germanium(II) telluride in R3m, polar rhombohedral structure, uniaxial tension along [21̄1̄0], other stresses relaxed by DFT-r2SCAN -> distance between the Ge-Te neighbours that the load stretches most (at 0% tensile strain) 3.297 Å, distance between the Ge-Te neighbours that the load stretches most (at 1% tensile strain) 3.291 Å, distance between the Ge-Te neighbours that the load stretches most (at 2.5% tensile strain) 3.288 Å